Simulation summary

compound; case; method; remark; result
InGaZnO4 quenched into the amorphous state at 270 K ps⁻¹; hydroxyl's O at interstitial H (charge +1); r²SCAN with a full core hole; "such values missed their lab check; a learned potential made the glass; some sites include a lasting rearrangement of the glass"; "shift of the onset of the O K-edge absorption (relative to the same atom without the defect, mean over the 3 sites where it's bonded to 2 In and 1 Zn) 2.06 eV; shift of the onset of the O K-edge absorption (relative to the same atom without the defect, mean over the 3 sites where it's bonded to 1 In and 1 Ga) 2.05 eV; shift of the onset of the O K-edge absorption (relative to the same atom without the defect, mean over the 3 sites where it's bonded to 1 In, 1 Ga and 1 Zn) 1.69 eV; shift of the centroid of the O K-edge absorption (relative to the same atom without the defect, mean over 16 sites) 0.99 eV; shift of the centroid of the O K-edge absorption (relative to the same atom without the defect, lowest of 16 sites) 0.32 eV; shift of the centroid of the O K-edge absorption (relative to the same atom without the defect, highest of 16 sites) 1.53 eV"
non-crystalline In–Ga–Zn oxide with [In]:[Ga]:[Zn] = 10:1:1; "O atom (neighbours Zn at 1.99 Å (which has 4 O), Zn at 2.07 Å (5 O), In at 2.13 Å (4 O), In at 2.16 Å (4 O); 2.43 Å from the defect) at an O vacancy (charge 0; the missing O was bonded to 4 In; nearest metals In at 2.0 Å, In at 2.0 Å, In at 2.5 Å, In at 3.0 Å and Zn at 3.4 Å)"; r²SCAN with a full core hole; "such values missed their lab check; a learned potential made the glass; it may ionize in a larger cell"; "shift of the onset of the O K-edge absorption (relative to the same atom without the defect) -0.30 eV; shift of the centroid of the O K-edge absorption (relative to the same atom without the defect) -0.60 eV"
non-crystalline In–Ga–Zn oxide with [In]:[Ga]:[Zn] = 1:3:2; "O atom (of a hydroxyl; neighbours Zn at 2.03 Å (which has 5 O), In at 2.11 Å (6 O), Zn at 2.23 Å (6 O); H at 0.967 Å; 0.97 Å from the defect) at interstitial H (charge +1; as a hydroxyl; nearest metals Zn at 2.4 Å, In at 2.4 Å, Zn at 2.5 Å, Zn at 2.7 Å and Zn at 2.7 Å)"; r²SCAN with half a core hole; "such values missed their lab check; a learned potential made the glass"; "shift of the onset of the O K-edge absorption (relative to the same atom without the defect) 2.03 eV; shift of the centroid of the O K-edge absorption (relative to the same atom without the defect) 1.34 eV"
non-crystalline In–Ga–Zn oxide with [In]:[Ga]:[Zn] = 4:2:3; "O atom (neighbours In at 2.05 Å (which has 4 O), In at 2.07 Å (6 O), In at 2.10 Å (5 O); 2.6 Å from the defect) at an O vacancy (charge 0; the missing O was bonded to 1 In, 1 Ga and 1 Zn; nearest metals Ga at 1.5 Å, Zn at 1.6 Å, In at 2.1 Å, In at 3.2 Å and In at 3.4 Å)"; r²SCAN with a full core hole; "such values missed their lab check; a learned potential made the glass"; "shift of the onset of the O K-edge absorption (relative to the same atom without the defect) -0.29 eV; shift of the centroid of the O K-edge absorption (relative to the same atom without the defect) -0.21 eV"
non-crystalline In–Ga–Zn oxide with [In]:[Ga]:[Zn] = 4:1:1; "O atom (of a hydroxyl; neighbours In at 2.17 Å (which has 5 O), In at 2.24 Å (6 O), In at 2.33 Å (6 O); H at 0.977 Å; 0.98 Å from the defect) at interstitial H (charge +1; as a hydroxyl; nearest metals In at 2.5 Å, In at 2.6 Å, In at 2.8 Å, Ga at 3.1 Å and In at 3.1 Å)"; r²SCAN with half a core hole; "such values missed their lab check; a learned potential made the glass"; "shift of the onset of the O K-edge absorption (relative to the same atom without the defect) 2.37 eV; shift of the centroid of the O K-edge absorption (relative to the same atom without the defect) 1.27 eV"
non-crystalline In–Ga–Zn oxide with [In]:[Ga]:[Zn] = 2:1:2; "O atom (neighbours Ga at 1.85 Å (which has 4 O), Ga at 1.93 Å (5 O), In at 2.23 Å (5 O); 2.57 Å from the defect) at an O vacancy (charge 0; the missing O was bonded to 1 In, 1 Ga and 1 Zn; nearest metals Zn at 1.7 Å, In at 1.8 Å, Ga at 2.4 Å, Zn at 2.9 Å and In at 3.2 Å)"; LAK with a full core hole on r²SCAN geometries; "such values missed their lab check; a learned potential made the glass"; "shift of the onset of the O K-edge absorption (relative to the same atom without the defect) -0.29 eV; shift of the centroid of the O K-edge absorption (relative to the same atom without the defect) -0.17 eV"
indium zinc oxide (amorphous, 1 In per 3 Zn); "O atom (of a hydroxyl; neighbours Zn at 1.98 Å (which has 4 O), In at 2.28 Å (5 O); H at 0.987 Å; 0.99 Å from the defect) at interstitial H (charge +1; as a hydroxyl; nearest metals Zn at 2.3 Å, In at 2.7 Å, Zn at 2.7 Å, Zn at 2.8 Å and In at 2.8 Å)"; r²SCAN with a full core hole; "such values missed their lab check; a learned potential made the glass"; "shift of the onset of the O K-edge absorption (relative to the same atom without the defect) 1.60 eV; shift of the centroid of the O K-edge absorption (relative to the same atom without the defect) 0.77 eV"
indium gallium oxide (amorphous, 3 In per 1 Ga); "O atom (neighbours In at 2.17 Å (which has 4 O), In at 2.20 Å (6 O), In at 2.21 Å (5 O), In at 2.42 Å (5 O); 2.63 Å from the defect) at an O vacancy (charge 0; the missing O was bonded to 3 In; nearest metals In at 1.8 Å, In at 2.2 Å, In at 2.3 Å, In at 2.8 Å and Ga at 3.8 Å)"; LAK with a full core hole on r²SCAN geometries; "such values missed their lab check; a learned potential made the glass"; "shift of the onset of the O K-edge absorption (relative to the same atom without the defect) -0.54 eV; shift of the centroid of the O K-edge absorption (relative to the same atom without the defect) -0.26 eV"
amorphous In-Ga-Zn oxide (In:Ga:Zn = 1:1:2); "O atom (neighbours Ga at 1.78 Å (which has 3 O), Zn at 1.96 Å (4 O), Zn at 2.02 Å (4 O); 3.41 Å from the defect) at an O vacancy (charge +2; the missing O was bonded to 1 In, 1 Ga and 2 Zn; nearest metals Zn at 2.4 Å, In at 2.5 Å, Zn at 2.7 Å, Zn at 2.9 Å and Ga at 3.0 Å)"; r²SCAN with half a core hole; "such values missed their lab check; a learned potential made the glass; includes a lasting rearrangement of the glass"; "shift of the onset of the O K-edge absorption (relative to the same atom without the defect) -0.78 eV; shift of the centroid of the O K-edge absorption (relative to the same atom without the defect) -0.27 eV"
amorphous In-Ga-Zn oxide (In:Ga:Zn = 1:2:1); "O atom (neighbours Ga at 1.83 Å (which has 4 O), Ga at 1.89 Å (4 O), Zn at 1.92 Å (4 O); 2.41 Å from the defect) at an O vacancy (charge 0; the missing O was bonded to 3 Ga; nearest metals Ga at 1.5 Å, Ga at 1.7 Å, Ga at 2.6 Å, Ga at 3.4 Å and Zn at 3.4 Å)"; r²SCAN with half a core hole; "such values missed their lab check; a learned potential made the glass"; "shift of the onset of the O K-edge absorption (relative to the same atom without the defect) 0.14 eV; shift of the centroid of the O K-edge absorption (relative to the same atom without the defect) -0.29 eV"
amorphous In-Ga-Zn oxide (In:Ga:Zn = 5:1:3); "O atom (of a hydroxyl; neighbours In at 2.19 Å (which has 6 O), In at 2.21 Å (6 O), In at 2.44 Å (6 O); H at 0.966 Å; 0.97 Å from the defect) at interstitial H (charge +1; as a hydroxyl; nearest metals Zn at 2.3 Å, In at 2.6 Å, In at 2.7 Å, In at 2.7 Å and Zn at 3.0 Å)"; r²SCAN with a full core hole; "such values missed their lab check; a learned potential made the glass"; "shift of the onset of the O K-edge absorption (relative to the same atom without the defect) 1.87 eV; shift of the centroid of the O K-edge absorption (relative to the same atom without the defect) 1.00 eV"
indium zinc oxide (amorphous, 1 In per 1 Zn); "O atom (neighbours Zn at 1.85 Å (which has 3 O), In at 2.09 Å (5 O), Zn at 2.10 Å (4 O), Zn at 2.22 Å (4 O); 2.76 Å from the defect) at an O vacancy (charge 0; the missing O was bonded to 2 In and 3 Zn; nearest metals Zn at 1.7 Å, In at 2.0 Å, Zn at 2.2 Å, Zn at 2.6 Å and In at 2.6 Å)"; r²SCAN with half a core hole; "such values missed their lab check; a learned potential made the glass"; "shift of the onset of the O K-edge absorption (relative to the same atom without the defect) -0.03 eV; shift of the centroid of the O K-edge absorption (relative to the same atom without the defect) -0.21 eV"
non-crystalline In–Ga–Zn oxide with [In]:[Ga]:[Zn] = 1:1:4; "O atom (neighbours Ga at 1.90 Å (which has 4 O), Zn at 1.94 Å (4 O), Zn at 1.98 Å (3 O), Zn at 2.05 Å (3 O); 3.17 Å from the defect) at an O vacancy (charge 0; the missing O was bonded to 4 Zn; nearest metals Zn at 1.5 Å, Zn at 1.8 Å, Zn at 1.9 Å, Zn at 3.2 Å and Zn at 3.3 Å)"; LAK with a full core hole on r²SCAN geometries; "such values missed their lab check; a learned potential made the glass"; "shift of the onset of the O K-edge absorption (relative to the same atom without the defect) -0.36 eV; shift of the centroid of the O K-edge absorption (relative to the same atom without the defect) -0.05 eV"
indium gallium oxide (amorphous, 1 In per 1 Ga); "O atom (neighbours Ga at 1.83 Å (which has 4 O), Ga at 1.92 Å (4 O), In at 2.12 Å (5 O); 3.94 Å from the defect) at an O vacancy (charge +2; the missing O was bonded to 1 In and 2 Ga; nearest metals Ga at 1.7 Å, Ga at 1.8 Å, In at 2.1 Å, Ga at 3.0 Å and Ga at 3.2 Å)"; r²SCAN with a full core hole; "such values missed their lab check; a learned potential made the glass"; "shift of the onset of the O K-edge absorption (relative to the same atom without the defect) 0.39 eV; shift of the centroid of the O K-edge absorption (relative to the same atom without the defect) -0.32 eV"
non-crystalline In–Ga–Zn oxide with [In]:[Ga]:[Zn] = 3:1:2; "O atom (of a hydroxyl; neighbours In at 2.32 Å (which has 6 O), In at 2.34 Å (6 O), In at 2.36 Å (6 O); H at 0.972 Å; 0.97 Å from the defect) at interstitial H (charge +1; as a hydroxyl; nearest metals In at 2.6 Å, In at 2.6 Å, In at 2.7 Å, In at 3.1 Å and In at 3.3 Å)"; r²SCAN with half a core hole; "such values missed their lab check; a learned potential made the glass"; "shift of the onset of the O K-edge absorption (relative to the same atom without the defect) 2.50 eV; shift of the centroid of the O K-edge absorption (relative to the same atom without the defect) 1.34 eV"
amorphous In-Ga-Zn oxide (In:Ga:Zn = 2:1:1); "O atom (of a hydroxyl; neighbours Zn at 2.01 Å (which has 4 O), In at 2.22 Å (6 O), In at 2.37 Å (7 O); H at 0.967 Å; 0.97 Å from the defect) at interstitial H (charge +1; as a hydroxyl; nearest metals Zn at 2.3 Å, In at 2.6 Å, In at 2.7 Å, In at 2.9 Å and In at 2.9 Å)"; r²SCAN with a full core hole; "such values missed their lab check; a learned potential made the glass"; "shift of the onset of the O K-edge absorption (relative to the same atom without the defect) 1.71 eV; shift of the centroid of the O K-edge absorption (relative to the same atom without the defect) 0.95 eV"